First-principles data

Crystal; Space group; Case; Method; Remark; Net spin on the atom (in its Voronoi cell) [electrons]
diamond cubic Si; Fd-3m; gold–boron defect pair (Au_Si–B_Si), charge 0, spin 1, about C1 symmetry, nucleus: Si with 4 Si at 2.35 to 2.36 Å, 6.82 Å from the atom with the most spin; DD-PBE0 on HSE06 geometries; the ground state is unsure; 0.034